beta-Si3N4 (P63/m), Tc on Si's site, charge 0, spin 1/2, about Cs symmetry by DFT-HSE06 → total nitrogen spin population 0.23 electrons, total silicon spin population 0.03 electrons, total technetium spin population 0.74 electrons